Calculations on single Ga atom on free-standing monolayer 1H-TaS$_{2}$ with a single Ta vacancy with r2SCAN+rVV10 on rev-vdW-DF2 geometries (remark: not checked against measurements; noisy, as this method makes the sheet falsely magnetic) yield a barrier to pass through the sheet from its deepest site of 2.63 eV.
Calculations on a nearest-neighbor $\mathrm{S_{Si}}$–$\mathrm{O_{i}}$ pair in diamond cubic elemental silicon (charge state +2, Cs symmetry) with HSE06 at r2SCAN's lattice yield a mean distance from O to 2 Si neighbours (for the defect's O, 64-site cell, one k-point) of 1.612 Å.
With PBEsol, we obtain for Ag at the fcc Cu Σ5 (210)[001] symmetric tilt GB (solute concentration at the boundary of 1 atom/0.86 nm²) (remark: the same calculation in r2SCAN missed its lab check) a segregation energy from a substitutional site in bulk Cu (negative if bound) (most stable site) of -0.57 eV.
With r2SCAN, we obtain for nickel monoaluminide (NiAl) (space group Pm-3m) (stretched equally in all directions within (110), thickness unconstrained) a volume change (at 12% biaxial strain) of 14.3 %, a volume change (at 13% biaxial strain) of 15.0 % and a volume change (at 14% biaxial strain) of 15.4 %.
With HSE06 ΔSCF on r2SCAN+rVV10 geometries, we obtain for an O atom (in CH3O3S; bonded to S; accepting 2 H bonds from O; one of 2 alike) of the adsorbed product of the step OH* + MeSO3H → O3SMe* + H2O on hydroxyl-terminated α-Al$_{2}$O$_{3}$(0001) at a bridging OH coverage of 15.3 nm⁻² (adsorbate coverage of 0.73 per nm²) (remark: not checked against measurements; the product may have lower forms) a core-level O 1s binding-energy shift (relative to O bonded to S in gaseous MeSO3H) of -2.18 eV.
Calculations on the reaction Ru(dmbd)(CO)3 → Ru(dmbd)(CO)2* + CO* (Ru(dmbd)(CO)3 = tricarbonyl(2,3-dimethylbutadiene)ruthenium) at a full inhibitor layer of bis(dimethylamino)dimethylsilane (bound by SiMe2(NMe2)2 → SiC6H17N2* + ½ H2; 1.9 per nm²) on Ru(0001) (clean surface) (supercell area of 1.57 nm²) with r2SCAN+rVV10 (remark: the inhibitors move aside, over an unknown barrier) yield a reacting Ru-C distance at the transition state (shorter of two) of 2.67 Å, a reacting Ru-C distance at the transition state (longer of two) of 2.87 Å and a reacting Ru-Ru distance at the transition state of 2.78 Å.
With r2SCAN-D4//ωB97X-D3(BJ), we obtain for dissociative electron capture by Rh(O$_{2}$CH) to form Rh + O$_{2}$CH⁻ in the gas phase (remark: not checked against measurements; a ground state's spin is unsure; an atom's spin-orbit lowering may be too small) a thermochemical threshold energy at 0 K of 0.29 eV.
Calculations on In-Ta co-doped m-ZrO$_{2}$ (P21/c), 12.5 cat% In and 12.5 cat% Ta (fully relaxed, single Zr$_{24}$In$_{4}$Ta$_{4}$O$_{64}$ SQS) with r2SCAN+rVV10 yield a mean Bader charge of In of 2.03 e, a mean Bader charge of Zr of 2.68 e, a mean Bader charge of Ta of 3.03 e and a mean Bader charge of O of -1.32 e.
With r2SCAN on r2SCAN+rVV10 geometries, we obtain for the reaction Si-Si + NH3 → Si-NH2 + H-Si of one molecule with one Si-Si bond in hydrogenated amorphous silicon (a-Si:H) containing 10% hydrogen (H$_{12}$Si$_{108}$ supercell) (one 2.49 Å Si–Si′ bond selected for low TS energy, attacked Si with 4 Si nearest neighbors, leaving Si′ with 4, ∠Si–Si′–Si = 82°, 111°, 132° from this bond) (remark: not checked against measurements; a learned potential made the glass; some cells of the glass have a lower form) an energy of the molecule beside the bond before it reacts (relative to the free gas and the empty glass) of 0.31 eV.
With r2SCAN, we obtain for Mo migration by the vacancy mechanism in CoSi2 (space group Fm-3m) (on Co's site, paired with a vacancy of Co, rich limits set by the pure elements or spontaneous vacancies, ignoring other compounds) (remark: this method missed its lab check; a structure wasn't relaxed in its final electronic state; an upper bound; diffusion in real samples may be far faster) an activation energy of diffusion with equilibrium vacancies (Co-rich) of 3.65 eV and an activation energy of diffusion with equilibrium vacancies (Si-rich) of 2.42 eV.
With r2SCAN-D4//ωB97X-D3(BJ), we obtain for the gas-phase dissociative electron attachment e⁻ + iPr-amd → (CH3)2CHNCNCH(CH3)2⁻ + CH3 (parent molecule: the neutral radical of the N,N'-diisopropylacetamidinato ligand) (remark: not checked against measurements) a thermochemical threshold energy at 0 K of 1.24 eV.
With CCSD(T)//PBE0-D3(BJ), we obtain for the gas-phase reaction Ti(nPr)(NMe2)3 → Ti(NMe2)3 + nPr a bond dissociation enthalpy at 298 K of 271.7 kJ/mol.